DFT results

formula  symmetry  method  pressure coefficient of the band gap dE_g/dP [meV/GPa]  calculated change in band gap per unit volumetric strain [eV]  calculated slope of the minimum direct gap vs. ln(V/V0) [eV]  bulk modulus B [GPa]
Na₃VO₄·3H₂O  #146  r2SCAN meta-GGA  7.7  -0.36  -0.39  46.8